{"compound": "Mo2GaB", "space_group": "P63/mmc", "method": "r²SCAN", "mean Bader effective charge Q_B of Mo [e]": 0.63, "mean Bader effective charge Q_B of Ga [e]": -0.25, "mean Bader effective charge Q_B of B [e]": -1.01}
{"compound": "Ba3Lu2O5Te", "space_group": "P4/mmm", "method": "HSE06", "calculated minimum direct energy gap [eV]": 3.00, "calculated band-gap energy (incl. SOC) [eV]": 2.72, "calculated minimum direct band gap with spin-orbit coupling [eV]": 2.72}
{"compound": "Hf3Fe2Pd2As4", "space_group": "Pm", "method": "HSE06", "calculated bandgap energy [eV]": 0.00}
{"compound": "Na3NiOs2O9", "space_group": "P-3m1, trigonal", "method": "HSE06", "calculated bandgap energy [eV]": 0.00}
{"compound": "Ba2GeS4", "space_group": "P21/m, monoclinic", "method": "r2SCAN+rVV10", "effective electron mass in the b direction [m_e]": 0.51, "conduction-band effective mass at 4° from [10−1] [m_e]": 0.73, "conduction-band effective mass at 13° from [101] [m_e]": 4.5}
{"compound": "Li4TlBr5", "space_group": "P3m1", "method": "r²SCAN", "band gap E_g neglecting spin-orbit coupling (r2SCAN) [eV]": 2.70}
{"compound": "BiIn2Se4", "space_group": "Imma", "method": "r2SCAN+rVV10", "hyperbolic bandwidth [eV]": 0.00, "average imaginary part of the interband relative permittivity (800–2500 nm)": 2.2}
{"compound": "TaNb2W", "space_group": "Fm-3m, cubic", "method": "r²SCAN", "interband contribution to ε_2 at 3 eV": 21, "interband contribution to ε_2 at 5 eV": 22}
{"compound": "C4H7Al3FN2O12P3", "space_group": "P-1, triclinic", "method": "r2SCAN+rVV10", "stiffness matrix element C44 [GPa]": 13.1, "stiffness matrix element C55 [GPa]": 16.8, "stiffness matrix element C66 [GPa]": 18.8, "stiffness matrix element C14 [GPa]": 5.2, "stiffness matrix element C15 [GPa]": 8.4, "stiffness matrix element C16 [GPa]": -7.5}
{"compound": "Co5Ir2", "space_group": "C2/m, monoclinic", "method": "r²SCAN", "local magnetic moment on Ir [μB]": 0.85}
{"compound": "Y3Zr2TaN6", "space_group": "C2/m, monoclinic", "method": "r²SCAN", "abs. cross section per particle volume (small sphere in water, 400–700 nm) [μm²/μm³]": 49, "abs. cross section per particle volume (small sphere in water, 700–1350 nm) [μm²/μm³]": 3.0}
{"compound": "RhPt2Cu", "space_group": "I4/mmm, tetragonal", "method": "r²SCAN", "magnetic moment per atom [μB/atom]": 0.10}
{"compound": "Sr2YBiO6", "space_group": "Fm-3m, cubic", "method": "r²SCAN", "heat of formation [eV/atom]": -2.58}
{"compound": "Ca2TiWO6", "space_group": "P21/c, monoclinic", "method": "r2SCAN+U", "paramagnetic Curie temperature θ_p [K]": -55}
{"compound": "GeTeSe", "space_group": "P1, triclinic", "method": "r2SCAN+rVV10 shifted to the HSE06 gap", "long-wavelength refractive index": 3.19, "optical dielectric constant": 10.2, "refractive index at a wavelength of 589 nm": 3.56, "optical birefringence (λ → ∞)": 0.263, "Δn at 589 nm": 0.730, "lowest photon energy with direct absorption coefficient α_dir ≥ 1 μm⁻¹ [eV]": 1.00}
{"compound": "Mg2ZnIn", "space_group": "I4/mmm, tetragonal", "method": "r²SCAN", "interband contribution to ε_2 at 3 eV": 6.3, "interband contribution to ε_2 at 5 eV": 1.4}
{"compound": "W3MoSe8", "space_group": "P-6m2, hexagonal", "method": "r2SCAN+rVV10", "electron DOS mass m_de [m_e]": 2.3, "effective DOS N_c (T = 300 K) [per cm³]": 8.6e+19, "energy of the next conduction band above the lowest one [eV]": 0.14, "hole effective mass m_h* [m_e]": 1.1, "hole DOS mass m_dh [m_e]": 0.92, "effective DOS N_v (T = 300 K) [per cm³]": 2.2e+19}
{"compound": "Sc4Sb3Te", "space_group": "Cmmm", "method": "r2SCAN+rVV10", "stiffness matrix element C44 [GPa]": 31.3, "stiffness matrix element C55 [GPa]": 72.6, "stiffness matrix element C66 [GPa]": 31.3}
{"compound": "Ca2RhPd", "space_group": "P4/mmm, tetragonal", "method": "r²SCAN", "average Bader volume of Ca [Å^3]": 12.9, "average Bader volume of Rh [Å^3]": 28.3, "average Bader volume of Pd [Å^3]": 27.4}
{"compound": "Li3PbMnO6", "space_group": "P1, triclinic", "method": "r²SCAN", "heat of formation [eV/atom]": -1.64}
{"compound": "K4BaV6O18", "space_group": "R3c, rhombohedral", "method": "HSE06", "calculated bandgap energy [eV]": 4.63}
{"compound": "La4OsPtBr2", "space_group": "P2/m, monoclinic", "method": "r2SCAN+rVV10", "interband contribution to ε_2 at 3 eV": 10, "interband contribution to ε_2 at 5 eV": 6.5}
{"compound": "CuZnAuF6", "space_group": "C2/c, monoclinic", "method": "r²SCAN", "stiffness matrix element C44 [GPa]": 30.2, "stiffness matrix element C55 [GPa]": 20.6, "stiffness matrix element C66 [GPa]": 14.7, "stiffness matrix element C15 [GPa]": 3.0, "stiffness matrix element C25 [GPa]": 17.6, "stiffness matrix element C35 [GPa]": 16.0}
{"compound": "defect chalcopyrite HgAl2Se4", "space_group": "I-4", "method": "r²SCAN", "EFG tensor eigenvalue V_zz for Se [×10²¹ V/m²]": -15.4, "quadrupole asymmetry parameter for selenium": 0.12}